DFT results

According to sX-LDA, ordered Hf$_{0.5}$Ti$_{0.5}$Se$_2$ (space group No. 7) (remark: doubtful: it includes the strain energy of another functional's geometry) has an energy of mixing from HfSe2 and TiSe2 in the Pca21 structure of 11.38 meV/atom.